Calculated properties

Calculations on Ir2Cu3Al3 (#156) with BEEF-vdW (remark: doubtful: it includes the strain energy of another functional's geometry) yield an E_f of -0.34 eV atom⁻¹.
Calculations on LaScHfPt2 (#119) with r2SCAN yield an E_f of -1.07 eV atom⁻¹.
Calculations on Cu4Mg2TiSnS2Te6 (Cm) with GAM (remark: doubtful: it includes the strain energy of another functional's geometry) yield an E_f of -0.21 eV atom⁻¹.
With PET-MAD-S 1.6 (machine-learned potential), we obtain for C54 titanium digermanide (#70) an E_f of -0.40 eV atom⁻¹.
With HSE06, we obtain for potassium chromium disulfide (#164) an E_f of -1.17 eV atom⁻¹.
With vdW-DF, we obtain for MgVO3 (#63) (remark: doubtful: it includes the strain energy of another functional's geometry) an E_f of -2.80 eV atom⁻¹.
Calculations on TiMo2NbTe8 (#25) with PET-OMat-S (machine-learned potential) (remark: doubtful: it includes the strain energy of another functional's geometry) yield an E_f of -0.37 eV atom⁻¹.
Calculations on Ge3Si11 (#8) with SevenNet-l3i5 (machine-learned potential) yield an E_f of 0.01 eV atom⁻¹.
With LDA, we obtain for In2Al5GaTe3SeS4 (Cm) (remark: doubtful: it includes the strain energy of another functional's geometry) an E_f of -0.57 eV atom⁻¹.
Calculations on Ag4AlGaB2S8 (#5) with TM (remark: doubtful: it includes the strain energy of another functional's geometry) yield an E_f of -0.43 eV atom⁻¹.
Calculations on La2IrAg (#166) with vdW-DF-cx yield an E_f of -0.37 eV atom⁻¹.
With LDA, we obtain for SiBiTe3 (#162) an E_f of -0.15 eV atom⁻¹.